Simulation summary

crystal; symmetry; case; theory; remark; ³¹P Fermi contact hyperfine constant [MHz]; dipolar ³¹P hyperfine coupling T (A∥ = A_iso + 2T) [MHz]
zinc-blende InP; F-43m; In on P's site, charge -1, spin 1/2, about Cs symmetry, nucleus: P with 4 In at 2.54 to 2.57 Å, 4.32 Å from the atom with the most spin; PBEsol on HSE06 geometries; "the isotropic part lacks core polarization; in a test radical the isotropic part was over 25% off the all-electron value"; 37.3; 11.9
GaP; -; germanium-on-phosphorus substitution (GeP), charge 0, spin 1/2, about C1 symmetry, nucleus: P with 4 Ga at 2.36 to 2.38 Å, 3.89 Å from the atom with the most spin; PBEsol on HSE06 geometries; "sensitive to the k-mesh; the isotropic part lacks core polarization; in a test radical the isotropic part was over 25% off the all-electron value"; 20.8; 18.0
4H-SiC; -; complex of a phosphorus-on-carbon substitution and a scandium-on-silicon substitution (PC–ScSi), 4H polytype, charge +1, spin 1/2, on the quasi-cubic site of C and the quasi-cubic site of Si, about Cs symmetry, nucleus: P with 3 Si at 2.14 to 2.16 Å and 1 Sc at 2.43 Å, part of the defect, 3.32 Å from the atom with the most spin; hybrid DFT (HSE06); the isotropic part lacks core polarization; -0.61; 2.95
sinoite (Si2N2O); -; complex of a carbon-on-nitrogen substitution and a phosphorus-on-silicon substitution (CN–PSi), charge +1, spin 1/2, about C1 symmetry, nucleus: P with 1 O at 1.56 Å, 2 N at 1.63 to 1.65 Å and 1 C at 1.73 Å, part of the defect, 1.73 Å from the atom with the most spin; r²SCAN on HSE06 geometries; the isotropic part lacks core polarization; -76.8; 3.69